Task: estimate the DFT-r2SCAN result for N at the coincidence interface of Rh(111) with TiN(001) (most stable site, one solute atom per 1.00 nm², matched at 16:11 surface cells, rotated by 4.3°, TiN strained by 2.4% and -0.8%) (remark: an idealized interface, with no sites tried inside the TiN).
Answer: nearest Rh neighbour distance from the N solute 1.87 Å, nearest Ti neighbour distance from the N solute 1.95 Å, smallest N-N spacing around the solute, measured from the solute atom 2.31 Å, Bader charge of the N solute -1.01 e and nitrogen solute atomic volume from Voronoi analysis 8.7 Å^3